First-principles data

ωB97X-D3(BJ) run on gas-phase reaction PtCl2(CO)2 + CH3OH → Pt(CH3O)Cl(CO)2 + HCl finished: Pt-O distance (new bond in the first product) = 1.96 Å, Pt-O Mayer bond order (new bond in the first product) = 0.75, Hirshfeld charge on the Pt in the first product = 0.37 e, H-Cl distance (new bond in the second product) = 1.28 Å, H-Cl Mayer bond order (new bond in the second product) = 0.99
ωB97X-D3(BJ) run on reactant complex of the gas-phase protolysis Pt(acac)2 + CH3OH → Pt(CH3O)(acac) + Hacac, singlet; Hacac: acetylacetone (enol), acac: acetylacetonate finished: Pt-O distance (bond that the reaction breaks) = 1.98 Å, Pt-O Mayer bond order (bond that the reaction breaks) = 1.19, H-O distance (bond that the reaction breaks) = 0.97 Å, H-O Mayer bond order (bond that the reaction breaks) = 0.95, Pt-O distance (bond that the reaction forms) = 3.97 Å, Pt-O Mayer bond order (bond that the reaction forms) = 0.00
ωB97X-D3(BJ) run on gaseous Pt(O2CH), name: (formato)platinum finished: Pt-O distance (center to ligand) = 2.168 Å, O-Pt-O angle = 61 degrees
ωB97X-D3(BJ) run on gaseous PtO2, name: platinum dioxide finished: Pt-O distance (center to ligand) = 1.684 Å, O-Pt-O angle = 180 degrees
ωB97X-D3(BJ) run on gaseous PtOBr⁻, triplet, anion of: bromooxoplatinum finished: Pt-O distance = 1.777 Å, Pt-Br distance = 2.416 Å, Br-Pt-O angle = 180 degrees
ωB97X-D3(BJ) run on transition state of the gas-phase ligand exchange Pt(acac)2 + Zn(C2H5)2 → Pt(C2H5)(acac) + Zn(C2H5)(acac), singlet path; acac: acetylacetonate finished: Pt-O distance (breaking bond) = 1.99 Å, Pt-O Mayer bond order (breaking bond) = 0.75, Zn-C distance (breaking bond) = 2.03 Å, Zn-C Mayer bond order (breaking bond) = 0.84, Pt-C distance (forming bond) = 2.64 Å, Pt-C Mayer bond order (forming bond) = 0.17
ωB97X-D3(BJ) run on gas-phase protolysis Pt(acac)2 + HCOOH → Pt(HCOO)(acac) + Hacac, Hacac: acetylacetone (enol), acac: acetylacetonate finished: Pt-O distance (reacting bond in the first reactant) = 1.99 Å, Pt-O Mayer bond order (reacting bond in the first reactant) = 1.21, Hirshfeld charge on the Pt in the first reactant = 0.34 e, H-O distance (reacting bond in the second reactant) = 0.97 Å, H-O Mayer bond order (reacting bond in the second reactant) = 0.95
ωB97X-D3(BJ) run on the transition state of the gas-phase protolysis Pt(acac)2 + HCOOH → Pt(HCOO)(acac) + Hacac, singlet path; Hacac: acetylacetone (enol), acac: acetylacetonate finished: Pt-O distance (breaking bond) = 2.03 Å, Pt-O Mayer bond order (breaking bond) = 0.55, H-O distance (breaking bond) = 1.01 Å, H-O Mayer bond order (breaking bond) = 0.81, Pt-O distance (forming bond) = 2.05 Å, Pt-O Mayer bond order (forming bond) = 0.47
ωB97X-D3(BJ) run on gas-phase protolysis Pt(MeCp)(CH3)3 + CH3OH → Pt(CH3O)(MeCp)(CH3)2 + CH4 finished: Pt-O distance (new bond in the first product) = 2.00 Å, Pt-O Mayer bond order (new bond in the first product) = 0.70, Hirshfeld charge on the Pt in the first product = 0.55 e, H-C distance (new bond in the second product) = 1.10 Å, H-C Mayer bond order (new bond in the second product) = 1.00
ωB97X-D3(BJ) run on reactant complex of the gas-phase protolysis Pt(acac)2 + N2H4 → Pt(NH2NH)(acac) + Hacac, singlet; Hacac: acetylacetone (enol), acac: acetylacetonate finished: Pt-O distance (bond that the reaction breaks) = 1.99 Å, Pt-O Mayer bond order (bond that the reaction breaks) = 1.19, H-N distance (bond that the reaction breaks) = 1.02 Å, H-N Mayer bond order (bond that the reaction breaks) = 0.98, Pt-N distance (bond that the reaction forms) = 4.18 Å, Pt-N Mayer bond order (bond that the reaction forms) = 0.00
ωB97X-D3(BJ) run on transition state of the gas-phase protolysis Pt(acac)2 + HCl → Pt(acac)Cl + Hacac, singlet path; Hacac: acetylacetone (enol), acac: acetylacetonate finished: Pt-O distance (breaking bond) = 2.00 Å, Pt-O Mayer bond order (breaking bond) = 0.72, H-Cl distance (breaking bond) = 1.61 Å, H-Cl Mayer bond order (breaking bond) = 0.46, Pt-Cl distance (forming bond) = 2.76 Å, Pt-Cl Mayer bond order (forming bond) = 0.35
ωB97X-D3(BJ) run on transition state of the gas-phase silylation Pt(acac)2 + SiH4 → Pt(SiH3)(acac) + Hacac, singlet path, step 2 of 2; Hacac: acetylacetone (enol), acac: acetylacetonate finished: Pt-O distance (bond that the reaction breaks) = 1.98 Å, Pt-O Mayer bond order (bond that the reaction breaks) = 0.69, H-Si distance (bond that the reaction breaks) = 1.95 Å, H-Si Mayer bond order (bond that the reaction breaks) = 0.24, Pt-Si distance (bond that the reaction forms) = 2.31 Å, Pt-Si Mayer bond order (bond that the reaction forms) = 0.95
ωB97X-D3(BJ) run on gaseous Pt(OH)2⁺, doublet, cation of: dihydroxoplatinum (remark: a ground state's spin is unsure) finished: Pt-O distance (center to ligand) = 1.792 Å, O-Pt-O angle = 144 degrees
ωB97X-D3(BJ) run on the product complex of the gas-phase ligand exchange Pt(acac)2 + Zn(C2H5)2 → Pt(C2H5)(acac) + Zn(C2H5)(acac), singlet; acac: acetylacetonate finished: Pt-O distance (bond that the reaction breaks) = 2.06 Å, Pt-O Mayer bond order (bond that the reaction breaks) = 0.32, Zn-C distance (bond that the reaction breaks) = 4.49 Å, Zn-C Mayer bond order (bond that the reaction breaks) = 0.00, Pt-C distance (bond that the reaction forms) = 2.02 Å, Pt-C Mayer bond order (bond that the reaction forms) = 1.03
PBE0-D3(BJ) run on gaseous Pt(tfac)2, tfac: trifluoroacetylacetonato finished: Pt-O distance (centre to ligand) = 1.974 Å, intrinsic atomic orbital charge on the central Pt = 0.86 e, Bader charge on the central Pt = 1.03 e
ωB97X-D3(BJ) run on the gas-phase silylation Pt(acac)2 + SiH4 → Pt(SiH3)(acac) + Hacac, Hacac: acetylacetone (enol), acac: acetylacetonate finished: Pt-O distance (reacting bond in the first reactant) = 1.99 Å, Pt-O Mayer bond order (reacting bond in the first reactant) = 1.21, Hirshfeld charge on the Pt in the first reactant = 0.34 e, H-Si distance (reacting bond in the second reactant) = 1.48 Å, H-Si Mayer bond order (reacting bond in the second reactant) = 0.96